Calculated properties

1. pristine tungsten (110) substrate, surface W atom (bonded to 10 W, and to N and Ta of the adsorbate; 0.2 Å above the adsorbate-free surface's top heavy atom) beside the adsorbed product of the step Ta(NMe2)5 → Ta(NMe2)4* + NMe2*, adsorbate coverage of 0.88 per nm²: PBEsol ΔSCF on r2SCAN+rVV10 geometries (remark: its lab check passed, but had no case like this; the product may have lower forms) BE(W 4f7/2) relative to the Fermi edge with single-line experimental calibration 31.21 eV, W 4f7/2 CLS relative to the substrate component -0.18 eV